First-principles data

r²SCAN+rVV10 gives cubic TaN(100) from a bare start, with 7.8 N per nm² substituted, each by 2 O (0.77 nm² cell) (remark: a rebuilt layer, which a real surface needn't reach; r2SCAN+rVV10's magnetism here may be an artefact; the slab may be too thin; the starting surface has a lower form) a work function of 4.86 eV and a change in work function from the unmodified surface of 1.74 eV. PBEsol on rescaled r²SCAN geometries predicts that an isolated [111] nanowire with a diameter of 0.94 nm, made of cubic osmium monosilicide in Pm$\bar{3}$m, no. 221 (28 atoms per repeat, as Os14Si14) (remark: this method missed its lab check on elements' work functions) has a work function of 4.98 eV.